Computed values

According to DFT-r2SCAN, SrNiGe3 [I4mm, tetragonal] has an E_form of -0.5 eV atom⁻¹.

According to r²SCAN+rVV10, Sn4Sb3 [C2/m, monoclinic] has an E_form of 0.0 eV atom⁻¹.

According to r²SCAN+rVV10, LiBi(IO3)4 [Cc, monoclinic] has an E_form of -0.7 eV atom⁻¹.

According to r²SCAN+rVV10, Ti2NbIn [P4/mmm, tetragonal] has an E_form of -0.2 eV atom⁻¹.

At the DFT-r2SCAN level, PbNbO3 [Pm-3m, cubic] shows an E_form of -2.2 eV atom⁻¹.

According to DFT-r2SCAN, RbVB2O6 [Pna2_1, orthorhombic] has an E_form of -2.5 eV atom⁻¹.

According to DFT-r2SCAN, Na2TiMo2O9 [P3c1, trigonal] has an E_form of -2.4 eV atom⁻¹.

According to DFT-r2SCAN, Na2Sr(CO3)2 [P1] has an E_form of -2.1 eV atom⁻¹.

According to DFT-r2SCAN, KZn2(BO3)Br2 [R32, rhombohedral] has an E_form of -1.9 eV atom⁻¹.

At the rev-vdW-DF2 level, Ag2SeO3 [P31m, trigonal] shows an E_form of -0.4 eV atom⁻¹. In the lab, Ag2SeO3 (P21/c) shows a formation enthalpy of -365.44 kJ/mol.

According to r²SCAN+rVV10, LiYSn [P6_3mc, hexagonal] has an E_form of -0.8 eV atom⁻¹.

According to DFT-r2SCAN, BaP2O5F2 [C2] has an E_form of -2.8 eV atom⁻¹.

According to r²SCAN+rVV10, BiCuI [R-3m, rhombohedral] has an E_form of -0.1 eV atom⁻¹.

At the DFT-r2SCAN level, HfH [P4_2/mmc, tetragonal] shows an E_form of -0.5 eV atom⁻¹.

According to DFT-r2SCAN, PdHg2 [Fm-3m, cubic] has an E_form of -0.1 eV atom⁻¹.

At the DFT-r2SCAN level, FeRuOs4 [P-6m2] shows an E_form of 0.1 eV atom⁻¹.

At the DFT-PBE level, Sc2TcH2 [I4/mmm] shows an E_form of -0.3 eV atom⁻¹.

According to DFT-PBEsol, Al2AsHTe [P3m1, trigonal] has an E_form of -0.3 eV atom⁻¹.

According to r²SCAN+rVV10, TlNbTeO5 [Cc, monoclinic] has an E_form of -1.9 eV atom⁻¹.

According to DFT-r2SCAN, RbAu3Zn4 [P4/mmm, tetragonal] has an E_form of -0.2 eV atom⁻¹.

According to DFT-r2SCAN, LiYPb [P-6m2, hexagonal] has an E_form of -0.6 eV atom⁻¹.

At the DFT-r2SCAN level, CsZnGaS3 [Amm2, orthorhombic] shows an E_form of -1.1 eV atom⁻¹.

According to r²SCAN+rVV10, fluorite-type BaCl2 has an E_form of -3.0 eV atom⁻¹. In experiments on BaCl2 (α, Pnma), the formation enthalpy is -858.6 kJ/mol (298.15 K, solution calorimetry).

According to r²SCAN+rVV10, ZrSnCl2 [P-3m1] has an E_form of -1.4 eV atom⁻¹.